Computed values

ωB97M-V//PBE0-D3(BJ) gives the gas-phase reaction Se(NMe2) → Se + NMe2 (remark: not checked against measurements) a bond dissociation enthalpy at 298 K of 238.3 kJ/mol, a Gibbs energy of reaction at 298 K and 1 bar of 200 kJ/mol, a Gibbs energy of reaction at 500 K and 1 bar of 173 kJ/mol and a Gibbs energy of reaction at 700 K and 1 bar of 147 kJ/mol.
ωB97M-V//PBE0-D3(BJ) gives the gas-phase reaction Ta(CF3)Cl4 → Ta(CF3)Cl3 + Cl a bond dissociation enthalpy at 298 K of 353.5 kJ/mol, a Gibbs energy of reaction at 298 K and 1 bar of 309 kJ/mol, a Gibbs energy of reaction at 500 K and 1 bar of 280 kJ/mol and a Gibbs energy of reaction at 700 K and 1 bar of 251 kJ/mol.
r2SCAN-D4//PBE0-D3(BJ) predicts that the gas-phase reaction WF2Cl4 → WF2Cl3 + Cl has a bond dissociation enthalpy at 298 K of 270.0 kJ/mol.
ωB97M-V//PBE0-D3(BJ) gives the gas-phase reaction Co(C2H4)(CO)2(NO) → Co(CO)2(NO) + C2H4 (remark: this method missed its lab check; the functionals disagree widely; spin-contaminated) a bond dissociation enthalpy at 298 K of 86.2 kJ/mol, a Gibbs energy of reaction at 298 K and 1 bar of 37 kJ/mol, a Gibbs energy of reaction at 500 K and 1 bar of 3 kJ/mol and a Gibbs energy of reaction at 700 K and 1 bar of -31 kJ/mol.
r2SCAN-D4//PBE0-D3(BJ) gives the gas-phase reaction Mo(NtBu)2(Me-amd)2 → Mo(NtBu)2(Me-amd) + Me-amd (Me-amd: N,N'-dimethylacetamidinato) (remark: not checked against measurements) a bond dissociation enthalpy at 298 K of 278.7 kJ/mol.
ωB97M(2)//PBE0-D3(BJ) gives the gas-phase reaction AlCl2(NEtMe) → AlCl(NEtMe) + Cl (remark: not checked against measurements) a bond dissociation enthalpy at 298 K of 494.5 kJ/mol.
PBE0-D3(BJ) gives the gas-phase reaction Sc(SiMe3)Cl2 → ScCl2 + SiMe3 (remark: not checked against measurements) a bond dissociation enthalpy at 298 K of 208.2 kJ/mol and a reaction entropy at 298 K and 1 bar of 152 J/(mol K).
CCSD(T)//PBE0-D3(BJ) predicts that the gas-phase reaction Cu(hfac)(C2Me2) → Cu(hfac) + butyne (C2Me2: 2-butyne, butyne: 2-butyne, hfac: hexafluoroacetylacetonato) has a bond dissociation enthalpy at 298 K of 175.1 kJ/mol.
PBE0-D3(BJ) predicts that the gas-phase reaction CoCp(CO)(NH3) → CoCp(NH3) + CO (remark: this method missed its lab check; a ground state's spin is unsure) has a bond dissociation enthalpy at 298 K of 127.4 kJ/mol and a reaction entropy at 298 K and 1 bar of 141 J/(mol K).
ωB97M(2)//PBE0-D3(BJ) predicts that the gas-phase reaction SiF3(OMe) → SiF3 + OMe (remark: not checked against measurements) has a bond dissociation enthalpy at 298 K of 522.3 kJ/mol.
r2SCAN-D4//PBE0-D3(BJ) predicts that the gas-phase reaction GaBr3(SMe2) → GaBr3 + Me2S (remark: this method missed its lab check) has a bond dissociation enthalpy at 298 K of 108.5 kJ/mol.
CCSD(T)//PBE0-D3(BJ) predicts that the gas-phase reaction SnMe(OMe)3 → Sn(OMe)3 + Me has a bond dissociation enthalpy at 298 K of 290.9 kJ/mol.
ωB97M-V//PBE0-D3(BJ) predicts that the gas-phase reaction ReCp(CO)2(OH2) → ReCp(CO)2 + H2O (remark: not checked against measurements) has a bond dissociation enthalpy at 298 K of 98.8 kJ/mol, a Gibbs energy of reaction at 298 K and 1 bar of 57 kJ/mol, a Gibbs energy of reaction at 500 K and 1 bar of 28 kJ/mol and a Gibbs energy of reaction at 700 K and 1 bar of 0.0 kJ/mol.
PBE0-D3(BJ) predicts that the gas-phase reaction Ni(CO)3(PH3) → Ni(CO)2(PH3) + CO (remark: this method missed its lab check) has a bond dissociation enthalpy at 298 K of 122.0 kJ/mol and a reaction entropy at 298 K and 1 bar of 164 J/(mol K).
ωB97M(2)//PBE0-D3(BJ) gives the gas-phase reaction Ga(acac) → Ga + acac (acac: acetylacetonato) (remark: not checked against measurements) a bond dissociation enthalpy at 298 K of 423.2 kJ/mol.
ωB97M-V//PBE0-D3(BJ) gives the gas-phase reaction LaCl2(NHMe) → LaCl2 + NHMe (remark: not checked against measurements) a bond dissociation enthalpy at 298 K of 393.7 kJ/mol, a Gibbs energy of reaction at 298 K and 1 bar of 347 kJ/mol, a Gibbs energy of reaction at 500 K and 1 bar of 313 kJ/mol and a Gibbs energy of reaction at 700 K and 1 bar of 279 kJ/mol.
ωB97M(2)//PBE0-D3(BJ) predicts that the gas-phase reaction Ti(OtBu)4 → Ti(OtBu)3 + OtBu (remark: not checked against measurements) has a bond dissociation enthalpy at 298 K of 417.2 kJ/mol.
CCSD(T)//PBE0-D3(BJ) gives the gas-phase reaction Ag(EtCp) → Ag + EtCp (remark: not checked against measurements) a bond dissociation enthalpy at 298 K of 147.5 kJ/mol.
PBE0-D3(BJ) predicts that the gas-phase reaction ReCp(CO)2(SMe2) → ReCp(CO)(SMe2) + CO (remark: not checked against measurements) has a bond dissociation enthalpy at 298 K of 295.1 kJ/mol and a reaction entropy at 298 K and 1 bar of 167 J/(mol K).
r2SCAN-D4//PBE0-D3(BJ) predicts that the gas-phase reaction TaCl5(CO) → TaCl5 + CO (remark: not checked against measurements) has a bond dissociation enthalpy at 298 K of 42.2 kJ/mol.
CCSD(T)//PBE0-D3(BJ) predicts that the gas-phase reaction BaI2 → BaI + I (remark: not checked against measurements) has a bond dissociation enthalpy at 298 K of 354.8 kJ/mol.
CCSD(T)//PBE0-D3(BJ) gives the gas-phase reaction BMe2(NH2) → BMe2 + NH2 (remark: not checked against measurements) a bond dissociation enthalpy at 298 K of 566.7 kJ/mol.
CCSD(T)//PBE0-D3(BJ) gives the gas-phase reaction SiH2(NEt2)2 → SiH(NEt2)2 + H a bond dissociation enthalpy at 298 K of 388.2 kJ/mol.
CCSD(T)//PBE0-D3(BJ) predicts that the gas-phase reaction MgCl(SMe) → MgCl + SMe (remark: not checked against measurements) has a bond dissociation enthalpy at 298 K of 306.4 kJ/mol.
CCSD(T)//PBE0-D3(BJ) predicts that the gas-phase reaction B(allyl)Cl2 → BCl2 + allyl (remark: not checked against measurements; the program warned about an electronic state) has a bond dissociation enthalpy at 298 K of 371.4 kJ/mol.
PBE0-D3(BJ) gives the gas-phase reaction SnMe3(NHiPr) → SnMe3 + NHiPr (remark: not checked against measurements) a bond dissociation enthalpy at 298 K of 283.5 kJ/mol and a reaction entropy at 298 K and 1 bar of 185 J/(mol K).
r2SCAN-D4//PBE0-D3(BJ) gives the gas-phase reaction Sn(NH2)2 → Sn(NH2) + NH2 (remark: not checked against measurements) a bond dissociation enthalpy at 298 K of 303.2 kJ/mol.
ωB97M(2)//PBE0-D3(BJ) gives the gas-phase reaction Hf(NMe2)3(hmds) → Hf(NMe2)3 + hmds (hmds: bis(trimethylsilyl)amido) (remark: not checked against measurements) a bond dissociation enthalpy at 298 K of 496.0 kJ/mol.
PBE0-D3(BJ) gives the gas-phase reaction Ti(C5Me5)F3 → Ti(C5Me5)F2 + F a bond dissociation enthalpy at 298 K of 522.5 kJ/mol and a reaction entropy at 298 K and 1 bar of 144 J/(mol K).
ωB97M(2)//PBE0-D3(BJ) predicts that the gas-phase reaction SnH3(NiPr2) → SnH3 + NiPr2 (remark: not checked against measurements) has a bond dissociation enthalpy at 298 K of 252.4 kJ/mol.
CCSD(T)//PBE0-D3(BJ) gives the gas-phase reaction Ag(iPrCp) → Ag + iPrCp (remark: not checked against measurements) a bond dissociation enthalpy at 298 K of 148.5 kJ/mol.
ωB97M(2)//PBE0-D3(BJ) gives the gas-phase reaction Ca(NMe2)2 → Ca(NMe2) + NMe2 (remark: not checked against measurements) a bond dissociation enthalpy at 298 K of 251.2 kJ/mol.